Computed values

orthorhombic BiFS (space group Pnma) was studied in r²SCAN+rVV10, where its formation energy per atom equals -1.4 eV per atom.
Within r²SCAN+rVV10, triclinic In2Sn17 (space group P1) is found to have a formation energy per atom of 0.1 eV per atom.